Calculated properties

With Boltzmann equation in the hybrid HSE06, we obtain for Y<sub>2</sub>CTe in #194 (remark: without scattering by electrons; metallic, and in good metals electrons carry most of the heat; the lattice part leaves out scattering by electrons, so may be too high) a max/min LTC anisotropy at 300 K (DFT-HSE06 + BTE) of 1.15, a smallest eigenvalue of κ<sub>lat</sub> (HSE06, phonon BTE, T = 300 K) of 5.17 W m-1 K-1 and an orientation-averaged phonon thermal conductivity at 300 K calculated with the HSE06 hybrid functional of 5.4 W m-1 K-1.
Calculations on NiGeO<sub>3</sub> in #148 with Boltzmann equation in the hybrid HSE06 (remark: without scattering by spins) yield a max/min LTC anisotropy at 300 K (DFT-HSE06 + BTE) of 1.13, a smallest eigenvalue of κ<sub>lat</sub> (HSE06, phonon BTE, T = 300 K) of 15.58 W m-1 K-1 and an orientation-averaged phonon thermal conductivity at 300 K calculated with the HSE06 hybrid functional of 16.9 W m-1 K-1.
With Boltzmann equation in the hybrid HSE06, we obtain for VOF<sub>2</sub> in #9 (remark: without scattering by spins) a max/min LTC anisotropy at 300 K (DFT-HSE06 + BTE) of 1.14, a smallest eigenvalue of κ<sub>lat</sub> (HSE06, phonon BTE, T = 300 K) of 6.44 W m-1 K-1 and an orientation-averaged phonon thermal conductivity at 300 K calculated with the HSE06 hybrid functional of 7 W m-1 K-1.
With Boltzmann equation in the hybrid HSE06+D3, we obtain for Sn<sub>3</sub>Te<sub>4</sub> in #166 (remark: without scattering by electrons; metallic, and in good metals electrons carry most of the heat; the lattice part leaves out scattering by electrons, so may be too high) a max/min LTC anisotropy at 300 K (DFT-HSE06 + BTE) of 2.12, a smallest eigenvalue of κ<sub>lat</sub> (HSE06, phonon BTE, T = 300 K) of 1.20 W m-1 K-1, an average lattice thermal conductivity at 300 K from the Boltzmann transport equation (HSE06) of 2.09 W m-1 K-1 and an average lattice thermal conductivity at 300 K for a grain size of 50 nm (HSE06) of 1.5 W m-1 K-1.
With Boltzmann equation in the hybrid HSE06+D3, we obtain for AsSe<sub>2</sub> in #5 (remark: relaxed again to a b axis 7% shorter than its try's) a max/min LTC anisotropy at 300 K (DFT-HSE06 + BTE) of 4.45, a relative coherence contribution to the lattice thermal conductivity at 300 K (BTE, HSE06) of 6.75 %, an average phonon linewidth as a percentage of frequency at 300 K from a BTE calculation at the HSE06 level of 1.51 %, a smallest eigenvalue of κ<sub>lat</sub> (HSE06, phonon BTE, T = 300 K) of 0.50 W m-1 K-1 and an orientation-averaged phonon thermal conductivity at 300 K calculated with the HSE06 hybrid functional of 1.64 W m-1 K-1.
Calculations on Gd<sub>3</sub>ScO<sub>6</sub> in #36 with Boltzmann equation in the hybrid HSE06 (remark: without scattering by spins) yield a max/min LTC anisotropy at 300 K (DFT-HSE06 + BTE) of 1.49, a smallest eigenvalue of κ<sub>lat</sub> (HSE06, phonon BTE, T = 300 K) of 2.81 W m-1 K-1 and an orientation-averaged phonon thermal conductivity at 300 K calculated with the HSE06 hybrid functional of 3.34 W m-1 K-1.
With Boltzmann equation in the hybrid HSE06, we obtain for SrV<sub>2</sub>O<sub>5</sub> in #59 (remark: without scattering by spins) a max/min LTC anisotropy at 300 K (DFT-HSE06 + BTE) of 2.12, a smallest eigenvalue of κ<sub>lat</sub> (HSE06, phonon BTE, T = 300 K) of 4.08 W m-1 K-1 and an orientation-averaged phonon thermal conductivity at 300 K calculated with the HSE06 hybrid functional of 6.4 W m-1 K-1.
With Boltzmann equation in the hybrid HSE06, we obtain for Gd<sub>3</sub>GaO in #221 (remark: without scattering by electrons or spins, k-mesh untested; metallic, and in good metals electrons carry most of the heat; the lattice part leaves out scattering by electrons, so may be too high) a max/min LTC anisotropy at 300 K (DFT-HSE06 + BTE) of 1.00, a smallest eigenvalue of κ<sub>lat</sub> (HSE06, phonon BTE, T = 300 K) of 4.44 W m-1 K-1 and an orientation-averaged phonon thermal conductivity at 300 K calculated with the HSE06 hybrid functional of 4.44 W m-1 K-1.
Calculations on NiAs<sub>2</sub>O<sub>6</sub> in #162 with Boltzmann equation in the hybrid HSE06 (remark: without scattering by spins) yield a max/min LTC anisotropy at 300 K (DFT-HSE06 + BTE) of 1.92, a smallest eigenvalue of κ<sub>lat</sub> (HSE06, phonon BTE, T = 300 K) of 13.17 W m-1 K-1 and an orientation-averaged phonon thermal conductivity at 300 K calculated with the HSE06 hybrid functional of 21.26 W m-1 K-1.
With Boltzmann equation in the hybrid HSE06, we obtain for Lu<sub>3</sub>Os<sub>3</sub>Ga<sub>8</sub>Sb in #221 (remark: without scattering by electrons; metallic, and in good metals electrons carry most of the heat; the lattice part leaves out scattering by electrons, so may be too high) a max/min LTC anisotropy at 300 K (DFT-HSE06 + BTE) of 1.00, a phonon thermal conductivity κ<sub>ph</sub> at 300 K in the direction of poorest heat conduction, calculated with HSE06 of 2.71 W m-1 K-1 and an average lattice thermal conductivity at 300 K from the Boltzmann transport equation (HSE06) of 2.71 W m-1 K-1.
With Boltzmann equation in the hybrid HSE06, we obtain for Ba<sub>3</sub>CoTa<sub>2</sub>O<sub>9</sub> in #164 (remark: without scattering by spins) a max/min LTC anisotropy at 300 K (DFT-HSE06 + BTE) of 1.24, a smallest eigenvalue of κ<sub>lat</sub> (HSE06, phonon BTE, T = 300 K) of 4.35 W m-1 K-1 and an orientation-averaged phonon thermal conductivity at 300 K calculated with the HSE06 hybrid functional of 5.03 W m-1 K-1.
With Boltzmann equation in the hybrid HSE06, we obtain for normal spinel CoGa<sub>2</sub>O<sub>4</sub> (remark: without scattering by spins) a max/min LTC anisotropy at 300 K (DFT-HSE06 + BTE) of 1.00, a smallest eigenvalue of κ<sub>lat</sub> (HSE06, phonon BTE, T = 300 K) of 24.71 W m-1 K-1 and an orientation-averaged phonon thermal conductivity at 300 K calculated with the HSE06 hybrid functional of 24.71 W m-1 K-1. Measurements on it find a thermal conductivity of 13.4 W/(m K) (spinel, single crystal, 298 K).